DFT results

HfS2 (P-3m1) with Re on 4.17% of the Hf sites (6.2×10²⁰ cm⁻³), bulk layered crystal, periodic array of neutral dopants, at the undoped r2SCAN+rVV10 lattice, no spin-orbit coupling by TASK on r2SCAN+rVV10 geometries (remark: not checked against measurements; other states lie between the host-like edges) => calculated gap between the doped cell's filled and empty bands (at the sampled k-points) 1.765 eV
B-doped InGaZnO4 (R3m, 11.1% of In sites substituted, 1.4×10²¹ cm⁻³), crystal with Ga and Zn in separate layers, periodic array of neutral dopants, at the undoped r2SCAN lattice, site symmetry m, no spin-orbit coupling by TASK on r2SCAN geometries (remark: not checked against measurements; another form is close in energy, and other methods may prefer it) => calculated gap between the doped cell's filled and empty bands (at the sampled k-points) 2.621 eV
substitutionally Si-doped Zn2SnO4 (P4122) (12.5% of Zn sites, 3.1×10²¹ cm⁻³), periodic array of neutral dopants, site beside 4 O, at the undoped r2SCAN lattice, site symmetry 1, no spin-orbit coupling by HSE06 on r2SCAN geometries (remark: not checked against measurements; the host is distorted throughout the cell) => calculated gap between the doped cell's filled and empty bands (at the sampled k-points) 1.258 eV
fluorine-doped 2H-MoS2 (P63/mmc) at a doping level of 7.7×10²⁰ atoms/cm³ (2.08% S-site substitution), bulk layered crystal, periodic array of neutral dopants, at the undoped r2SCAN+rVV10 lattice, site symmetry m, no spin-orbit coupling by r2SCAN on r2SCAN+rVV10 geometries (remark: not checked against measurements; another form is close in energy, and other methods may prefer it; other states lie between the host-like edges) => calculated gap between the doped cell's filled and empty bands (at the sampled k-points) 0.628 eV